{"formula": "tetragonal Hf2Ni (101) surface", "sg": "I4/mcm, tetragonal", "case": "d_slab = 10.0 Å", "xc": "r2SCAN meta-GGA", "electronic density of states near the Fermi level (within about 0.2 eV) [states/eV per atom]": 0.964}
{"formula": "SrLa2Cu6", "case": "(10-10) film, about 13 Å thick ({11-20} on the underlying hexagonal axes)", "xc": "HISS", "electronic density of states near the Fermi level (within about 0.2 eV) [states/eV per atom]": 0.629}
{"formula": "tetragonal CaIn2Ir4Ge4 (001) surface", "sg": "I-42m, tetragonal", "case": "d_slab = 13.1 Å", "xc": "DFT (PBEsol)", "electronic density of states near the Fermi level (within about 0.2 eV) [states/eV per atom]": 0.426}
{"formula": "Mg2Ag2In", "case": "(100) thin film, thickness: approx. 8 Å, indexing: ordered cell, substitution: Hg for outermost Ag", "xc": "PBEsol+D3(BJ)", "remark": "doubtful", "electronic density of states near the Fermi level (within about 0.2 eV) [states/eV per atom]": 0.389}
{"formula": "ScZrPtPd", "case": "(110) thin film, approximately 9 Å thick", "xc": "DFT-LDA", "electronic density of states near the Fermi level (within about 0.2 eV) [states/eV per atom]": 0.949}
{"formula": "trigonal CuZnTe2", "sg": "P3m1, trigonal", "xc": "r2SCAN meta-GGA", "electronic density of states near the Fermi level (within about 0.2 eV) [states/eV per atom]": 0.479, "Fermi velocity averaged over the Fermi surface [10⁵ m/s]": 4.747}
{"formula": "cubic AuSnBi (110) surface", "sg": "F-43m, cubic", "case": "d_slab = 9.7 Å", "xc": "r2SCAN meta-GGA", "remark": "doubtful", "electronic density of states near the Fermi level (within about 0.2 eV) [states/eV per atom]": 0.441}
{"formula": "tetragonal Ta8Ir (110) surface", "sg": "I4/mmm, tetragonal", "case": "d_slab = 13.7 Å", "xc": "HSE12s", "electronic density of states near the Fermi level (within about 0.2 eV) [states/eV per atom]": 0.765}
{"formula": "monoclinic Nb2W2Mo3", "sg": "C2/m, monoclinic", "xc": "DFT (PBEsol)", "electronic density of states near the Fermi level (within about 0.2 eV) [states/eV per atom]": 0.498}
{"formula": "monoclinic La2Rh2Zn", "sg": "C2/c, monoclinic", "xc": "rVV10", "electronic density of states near the Fermi level (within about 0.2 eV) [states/eV per atom]": 0.589}
{"formula": "hexagonal SrCu3", "sg": "P63/mmc, hexagonal", "xc": "HSE06 hybrid DFT", "electronic density of states near the Fermi level (within about 0.2 eV) [states/eV per atom]": 0.321}
{"formula": "monoclinic Hf5C4N (100) surface", "sg": "C2/m, monoclinic", "case": "d_slab = 18.7 Å", "xc": "r2SCAN+D3(BJ)", "electronic density of states near the Fermi level (within about 0.2 eV) [states/eV per atom]": 0.263}